Task: estimate the r²SCAN+rVV10 result for CsMoOBr2F3(11-2) surface (space group No. 12).
Answer: γ_surf 0.16 J m-2

Task: estimate the r2SCAN meta-GGA result for LiAl3GeSb2 (space group P3m1).
Answer: V/N 24.4 Å³ per atom

Q: What does r²SCAN+U give for UWO6 (uranium tungsten oxide) (space group No. 14)?
A: The net magnetic moment μ is 0.00 μB per atom.

Q: What does r2SCAN meta-GGA give for TiTa3 (space group R3m)?
A: The K0 is 177 GPa.